DFT results

According to r2SCAN+rVV10, the reaction Mo(C6H6)2 → C12H11Mo* + H* (by C-H scission) at a full inhibitor layer of acetic acid (bound by AcOH → C2H3O2* + ½ H2; 7.4 per nm²) on bare W(110) (1.48 nm² cell) (remark: not checked against measurements; a structure isn't fully relaxed; from a constrained structure, not a true saddle; the inhibitors move aside, over an unknown barrier) has a transition-state energy (relative to the separated reactants) of 6.42 eV and a shift of the transition-state energy by the inhibitor (inhibited less uninhibited surface, each at its best site) of 10.27 eV.
At the DFT (r2SCAN) level, Li_Ga–H_i in beta-Ga2O3 (lowest-energy configuration for each charge state) (remark: the supercell may bias an open shell's anisotropy; not checked against measurements) shows a slope of the formation energy with tensile biaxial strain in the (001) plane (charge 0) of -97 meV/% and a slope of the formation energy with tensile strain under uniaxial stress along [100] (charge 0) of -66 meV/%.